r²SCAN gives Nb self-diffusion along the Σ3 (112)[1-10] symmetric tilt grain boundary in bcc Nb (remark: this method missed its lab check) an E_f(V_Nb) of 2.53 eV and a Nb self-interstitial atom formation energy of 3.01 eV.